TiS2 in P-3m1 by PBE+D3(BJ) -> average band velocity magnitude at EF 3.351 10⁵ m/s
Al2B2N3P in Cm, (010) surface, 6.7 Å film by PBE+D3 -> electron affinity χ 3.2 eV
rock-salt ScAs, neutral Li_i, 32-atom cell, Sc-rich by SevenNet-0 (machine-learned potential) -> formation enthalpy 0.2 eV
Tl3ClBr2 in P-6m2, neutral H interstitial, under -2.4% of biaxial strain in the (0001) plane (on the ordered crystal's own axes), 24-atom cell by AM05 (remark: doubtful: the moment doesn't fit the electron count, so bands are partly filled on this k-mesh) -> net spin magnetic moment per cell 0.890 Bohr magnetons, largest atomic spin magnetic moment 0.145 Bohr magnetons
MoSi4C5 in R3m, neutral C_Si (site 4 of 4), 40-atom cell, from the pure elements by LDA (remark: doubtful: it includes the strain energy of another functional's geometry) -> formation enthalpy 3.9 eV
NbMo2CN2 in P3m1, (11-20) surface, 4.4 Å film by r²SCAN -> density of electronic states g(E) within roughly 0.2 eV on either side of the Fermi level 0.596 states/eV per atom
Te5Se in P2, (100) surface, 17.4 Å film by GGA-PBE -> avg. NN distance rNN 2.749 Å, film thickness (nucleus to nucleus) 16.21 Å, closest atom–atom distance 2.605 Å
hcp Cu, (0001) surface, 12.5 Å film by GGA-PBEsol -> surface energy σ 1.6 J/m2 [measured: Cu (fcc, Fm-3m): mean surface energy = 1.75 J/m²]
Li4SO3 in P3m1 by r²SCAN (remark: doubtful: the gap is so narrow that the bands may be inverted) -> electron band mass 0.60 m₀
rhombohedral SbI3 in R-3 by PBE+D3(BJ) -> electron band mass 0.49 m₀
Cd3Zn3S5Se in P3m1, neutral V_Zn (site 3 of 3), 36-atom cell by GGA-PBEsol -> average outward displacement of the defect's nearest neighbors 0.041 Å, maximum host-atom displacement 0.254 Å
Cd4Hg2SeS5 in P3m1 by PBEsol0 -> computed Eg 1.7 eV
Mn3Co in Pm-3m by SCAN (remark: doubtful) -> density of electronic states g(E) within roughly 0.4 eV on either side of the Fermi level 1.280 states/eV per atom
Re3MoO12 in P4/mmm by r²SCAN+rVV10 -> density of electronic states g(E) within roughly 0.4 eV on either side of the Fermi level 0.203 states/eV per atom
In5AsSb4 in I-4m2, (100) surface, 7.0 Å film by r²SCAN (remark: doubtful: it includes the strain energy of another functional's geometry) -> surface energy σ 0.5 J/m2
PbCdTe2 in R-3m, (11-20) surface, 8.8 Å film by HSE -> ionization potential (IP) 5.0 eV
CoNbO4 in C2/m, (110) surface, 3.6 Å film by GGA-PBEsol -> avg. NN distance rNN 1.836 Å, film thickness (nucleus to nucleus) 3.048 Å, closest atom–atom distance 1.801 Å
cinnabar CdTe in P3121 by GGA-PBEsol -> computed energy gap between occupied and unoccupied states 0.093 eV
Li4AlGa3O8 in P1 by GGA-PBEsol -> computed Eg 3.6 eV
Ta2NbMoC3 in Pm by GGA-PBEsol -> cell volume per atom 12 Å³ per atom
vacancy-ordered double perovskite Rb2PdCl6 in Fm-3m, (111) surface, 22.7 Å film by vdW-DF -> electron affinity χ 5.3 eV
MgSiN2 in P3m1, (11-20) surface, 6.2 Å film by SevenNet-0 (machine-learned potential) -> surface energy σ 1.0 J/m2
Ga2TeSe in P3m1, freestanding sheet, 3 layers by PBEsol+D3(BJ) (remark: doubtful) -> electron affinity χ 3.9 eV
B1 KH by GGA-PBE -> Hill-averaged shear modulus GH 10.94 GPa, Young's modulus E in the Hill approximation 26.20 GPa, elastic stiffness constant C11 30.22 GPa, elastic stiffness constant C12 6.56 GPa, elastic stiffness constant C44 10.38 GPa, Poisson's ratio (Hill) 0.198
CuInS2 in P3m1, (11-20) surface, 5.9 Å film by SCAN -> electron affinity χ 4.6 eV [measured: CuInS2 (chalcopyrite, I-42d): electron affinity = 4.04 eV]
LiAg2Cd in Fm-3m, neutral Ag_Cd, 32-atom cell, from the pure elements by SevenNet-0 (machine-learned potential) -> formation enthalpy 0.2 eV
MgPt2Al, (001) thin film, about 10 Å thick (on the ordered crystal's own axes), with Cd for the outermost Mg by WC -> computed Eg 0.0 eV
Cd2ZnS2Se in P3m1, Au_Zn, 1 in 4 by GGA-PBEsol (remark: doubtful: it includes the strain energy of another functional's geometry) -> ΔE_sub 2.5 eV
GeSi3C4 in Cm, (010) surface, 5.7 Å film by PET-OMat-S (machine-learned potential) -> surface energy σ 1.1 J/m2
GeBi2Te4 in R-3m, freestanding sheet, 1 layer by rev-vdW-DF2 -> ionization potential (IP) 5.4 eV
Sc3InAlN5 in R3m, neutral Al_Sc (site 3 of 3), 30-atom cell, from the pure elements by r²SCAN (remark: doubtful: it includes the strain energy of another functional's geometry) -> formation enthalpy 2.3 eV
SnSi4C5 in Cm, neutral V_C (site 1 of 5), 30-atom cell by r²SCAN -> largest atomic spin magnetic moment 0.175 Bohr magnetons